{"formula": "amorphous In-Ga mixed oxide with a molar In-to-Ga ratio of 2:1", "case": "In atom (bonded to 6 O at 2.09 to 2.31 Å), undefected host, quenched structure no. 3", "xc": "r²SCAN", "remark": "such values missed their lab check, which had only other elements; a learned potential made the glass", "quadrupole coupling C_Q of ¹¹⁵In [MHz]": -121, "field-gradient asymmetry η": 0.41}